HSE06 predicts that W5As4(110) (space group I4/m, no. 87) (6.8 Å thick film) (remark: doubtful: it includes the strain energy of another functional's geometry) has an E_surf of 1.29 J m⁻².

r2SCAN gives Nb_Sn^{×} in TiNbSn4 (space group I4/mcm, no. 140) (cell size N_atoms = 24) an average nearest-neighbor outward relaxation at the defect site of -0.043 Å and a maximum host-atom displacement of 0.470 Å.

Experiment gives GeSb4Te7 (amorphous) an optical gap of 0.5 eV (film, optical transmission). r2SCANh predicts that hexagonal GST-147 (space group P-3m1, no. 164) has a calculated largest eigenvalue gap in the neighborhood of the Fermi level of 0.571 eV and a calculated gap between the highest occupied and lowest unoccupied levels of 0.571 eV.

MACE-MPA-0 (machine-learned potential) gives MgSc2Fe (space group P4/mmm, no. 123) a mean atomic volume of 19.4 A^3/atom.

r2SCAN+SOC gives Ga_Al (3-fold site) in LaRhAl5 (space group P4/mmm, no. 123) (substituted fraction x = 1/20) a substitution energy E_sub of 0.05 eV.

r2SCAN gives Ga3AlN3As (space group Pm, no. 6) a heat of formation of -0.52 eV per atom.

PBEsol predicts that Mg3ZnO4(100) (space group P4/nmm, no. 129) (6.0 Å thick film) has an ionization potential of 4.57 eV.

r2SCAN predicts that VAu8 (space group I4/mmm, no. 139) (remark: not the ground state) has a mean atomic volume of 17.3 A^3/atom.

LDA gives Zr2TiN(11-20) (space group P6_3/mmc, no. 194) (6.3 Å thick film) (remark: doubtful: it includes the strain energy of another functional's geometry) an E_surf of 2.19 J m⁻².

r2SCAN gives a (100)-oriented slab of HfO2 (hafnium oxide) (ca. 7 Å thick, outermost oxygen exchanged for sulfur) a work function Φ of 4.17 eV.

r2SCAN gives HfAgGe2(100) (space group P4/nmm, no. 129) (7.7 Å thick film) an E_surf of 1.56 J m⁻².

SevenNet-0 (machine-learned potential) gives PtNi3Si4 (space group P2_1/m, no. 11) a mean atomic volume of 13.0 A^3/atom.

PBEsol gives Mo_V in NbVCu2Ge4 (space group P4mm, no. 99) (substituted fraction x = 1/4) a DOS within ~0.4 eV of EF of 0.322 states/eV per atom.

r2SCAN predicts that AgInTiS3(010) (space group Cmcm, no. 63) (22.7 Å thick film) has an average nearest-neighbor distance of 2.457 Å, a film thickness (nucleus to nucleus) of 20.73 Å and a shortest interatomic distance d_min of 2.315 Å.

r2SCAN gives Ba2DySbO6 (space group Fm-3m) a DOS within ~0.4 eV of EF of 0.408 states/eV per atom, a spin polarization P close to the Fermi level of -100 % and a maximum local spin moment of 4.886 μB.

HSE06 gives BaIrCu (space group C2/m) (remark: doubtful: it includes the strain energy of another functional's geometry) a heat of formation of -0.09 eV per atom.

r2SCAN predicts that ZrRuCoGa(110) (space group F-43m, no. 216) (8.6 Å thick film) has an average nearest-neighbor distance of 2.570 Å, a film thickness (nucleus to nucleus) of 6.681 Å and a shortest interatomic distance d_min of 2.484 Å.

BEEF-vdW gives Sr2ZnSb2 (space group Ibam, no. 72) (remark: doubtful: it includes the strain energy of another functional's geometry) a heat of formation of -0.84 eV per atom.

MVS predicts that Zn_Mg in MgBeSn2P4 (space group I-4, no. 82) (substituted fraction x = 1/4) has a calculated largest eigenvalue gap in the neighborhood of the Fermi level of 1.809 eV and a calculated gap between the highest occupied and lowest unoccupied levels of 1.809 eV.

r2SCAN gives the (11-20) surface of HfTaB4 (space group P6/mmm) (6.2 Å film) a DOS within ~0.2 eV of EF of 0.267 states/eV per atom.

r2SCAN predicts that Va_Hf^{×} in MgSc2Hf (space group R-3m, no. 166) (36 atoms per supercell, pure elements as reference) has a formation enthalpy of 2.33 eV.

LDA gives CaCuAs(110) (space group I4_1md, no. 109) (7.2 Å thick film) an ionization potential of 4.24 eV.

r2SCAN predicts that Hf_Zr (13-fold site) in Zr6Sn2O (space group P4/mnc, no. 128) (substituted fraction x = 1/24) has a lattice parameter a of 6.135 Å, a unit-cell edge length c of 9.583 Å and a change in average atomic volume of -0.163 %.

optB88-vdW predicts that Al_i^{×} in Hf4Nb2Al3C3 (space group C2/c, no. 15) (24 atoms per supercell, pure elements as reference) (remark: doubtful: it includes the strain energy of another functional's geometry) has a formation enthalpy of 1.11 eV.